First-principles data

Ag3UO4 (space group I4/mmm) by PBEsol => net magnetic moment μ 0.09 Bohr magnetons per atom
Sr2Al3Zn (space group R-3m, No. 166) by r2SCAN => ρ 3.848 g/cm³, mean distance to the closest neighbouring atom 3.067 Å, a-axis lattice constant 5.823 Å, unit-cell parameter c 14.18 Å, average of the 6 shortest interatomic distances from the Zn site 2.900 Å
NaRbTeSe (space group P3m1, No. 156) by PBEsol => ΔEf -0.70 eV/atom
Rb2MgSnSe4 (space group I-4, No. 82) by LDA => cell volume per atom 30.8 Å^3/atom
BaGa2PbO6 (space group R-3, No. 148) by HISS (remark: without LO-TO splitting) => highest optical phonon frequency at Γ 603 cm^-1
KLiBeTe2 (space group P3m1, No. 156) by vdW-DF3-opt2 => C13 14.61 GPa, C33 53.81 GPa, C44 17.78 GPa, νH 0.271, longitudinal wave speed cL in a polycrystal 3.573 km/s, isotropic aggregate VS 2.004 km/s
Ti3Ir2NiAl3 (space group P-62m) by SevenNet-l3i5 (machine-learned potential) => cell volume per atom 14.6 Å^3/atom
Cs2AuAs (space group Cmcm, No. 63), at a pressure of 8 GPa by PBEsol => cell volume per atom 27.5 Å^3/atom
Nb4CN3 (space group Pmm2, No. 25) by PBEsol => cell volume per atom 10.8 Å^3/atom
NbMo4Pt2Rh (space group P-4m2, No. 115) by MACE-MPA-0 (machine-learned potential) => ΔEf -0.21 eV/atom
antiperovskite Gd3AlC, (001)-plane biaxial strain: -2.4% by PBEsol+U => net magnetic moment μ 4.27 Bohr magnetons per atom
Cd5BeS4Se2 (space group Pmm2, No. 25) by SevenNet-0 (machine-learned potential) => K0 52 GPa
La3AuAl3Si2 (space group P-62m, No. 189) by HSE06 => cell volume per atom 22.5 Å^3/atom
I8Br3Cl (space group P1, No. 1) by PBEsol+D3(BJ) => theoretical electronic band gap 1.33 eV
AuIn2SbTe2 (space group I-4m2, No. 119), same cell size and shape as AgIn2SbTe2 by PBEsol (remark: without LO-TO splitting) => highest optical phonon frequency at Γ 172 cm^-1
Ru5Pt3 (space group P-6m2, No. 187) by WC => theoretical electronic band gap 0.00 eV
I2Br (space group C2, No. 5), +1% axial strain in the [010] direction by r²SCAN+D3(BJ) (remark: without LO-TO splitting) => highest optical phonon frequency at Γ 167 cm^-1
SnSi2 (space group I-4m2, No. 119), (001)-plane biaxial strain: +2%, cell clamped out of plane by LDA => theoretical electronic band gap 0.20 eV
Mg4STe3 (space group Pmm2) by SevenNet-0 (machine-learned potential) => cell volume per atom 31.1 Å^3/atom
A15 Cr3Ge, (111)-plane biaxial strain: -4.5% by PBEsol => lowest q = 0 optical phonon frequency ν_opt (minus sign if imaginary) 170.2 cm^-1
InGaB2As3Sb (space group Cm, No. 8) by r2SCAN => ρ 5.658 g/cm³, mean distance to the closest neighbouring atom 2.227 Å, a-axis lattice constant 12.73 Å, b-axis length 3.789 Å, unit-cell parameter c 6.812 Å, angle between the a and c axes of the conventional cell 99.05 °
LuGe2TaO8 (space group I-4, No. 82) by r²SCAN+D3(BJ)-ATM => ΔEf -2.66 eV/atom
K3NaS4O10 (space group Pm, No. 6) by BLYP (remark: doubtful: it includes the strain energy of another functional's geometry) => ΔEf -1.55 eV/atom
AlBN2 (space group Cm, No. 8), (100)-plane biaxial strain: +1%, cell clamped out of plane by HSE06 => theoretical direct band gap 4.737 eV